Within r2SCAN+rVV10, Gd_Hf–V_O complex at the 180° (010) domain wall in orthorhombic Pca2_1 Hf0.5Zr0.5O2 (with the tetragonal pattern reversed and the polar layers in register, which is locally Pbca, cations ordered in planes that alternate along c, charge +1, defect at (0, 0, 0) and (0.25, -0.25, 0.25) of the non-polar parent's cell, 3-fold O site, one defect per 53 Å² of wall) is found to have a distance from Gd to its nearest bonded neighbour at the lowest-energy domain-wall site of 2.15 angstrom, a Bader partial charge of the gadolinium atom at its most favorable site at the domain wall of 2.17 e, a minimum bond length at Gd in the domain where the defect is lowest in energy of 2.14 angstrom and a QTAIM (Bader) net charge of Gd in its favored domain of 2.17 e.